AlTi₄SiN₂ [P-6m2] by HSE (remark: doubtful: it includes the strain energy of another functional's geometry) => E_form -1.28 eV per atom
Nb₂TaMo₆ intermetallic [C2/m] by PET-OMat-S (machine-learned potential) => E_form -0.09 eV per atom
titanium nickel gallium nitride (Ti₄NiGaN₂) [P-6m2] by HSE (remark: doubtful: it includes the strain energy of another functional's geometry) => E_form -1.16 eV per atom
Bi₄Te₄SO [P2/m] by SCAN+rVV10 => E_form -0.26 eV per atom